DFT results

gaseous SbH⁺, doublet, cation of: antimony monohydride by ωB97X-D3(BJ) => zero-point energy 0.127 eV, harmonic wavenumber 2054 cm-1
gaseous CH2NHMe⁺, singlet, cation of: methylaminomethyl radical by ωB97X-D3(BJ) => zero-point energy 2.267 eV
gaseous O3, name: ozone by ωB97X-D3(BJ) => zero-point energy 0.187 eV
gaseous Sn(CH2Ph)Cl3⁻, doublet, anion of: (benzyl)trichlorotin by ωB97X-D3(BJ) => zero-point energy 3.312 eV
gaseous W(NtBu)2⁻, doublet, anion of: bis(tert-butylimido)tungsten by ωB97X-D3(BJ) => zero-point energy 6.871 eV
gaseous Mg(O2CH)2, name: bis(formato)magnesium by ωB97X-D3(BJ) => zero-point energy 1.321 eV
gaseous CoO(OH)2⁺, triplet, rearranged, cation of: dihydroxooxocobalt by ωB97X-D3(BJ) => zero-point energy 0.818 eV, lowest harmonic wavenumber 80 cm-1, highest harmonic wavenumber 3860 cm-1
gaseous Cu(OAc)2⁻, singlet, rearranged, anion of: bis(acetato)copper by ωB97X-D3(BJ) => zero-point energy 2.764 eV
gaseous MoCpCl(CO)3, name: tricarbonylchloro(cyclopentadienyl)molybdenum by ωB97X-D3(BJ) => zero-point energy 3.067 eV
gaseous MoBr⁻, septet, anion of: molybdenum monobromide by ωB97X-D3(BJ) => zero-point energy 0.011 eV, harmonic wavenumber 179 cm-1
gaseous Rh(CO)4⁺, singlet, cation of: tetracarbonylrhodium by ωB97X-D3(BJ) => zero-point energy 0.901 eV
gaseous Se(SiMe3)2⁺, doublet, cation of: bis(trimethylsilyl)selenium by ωB97X-D3(BJ) => zero-point energy 6.142 eV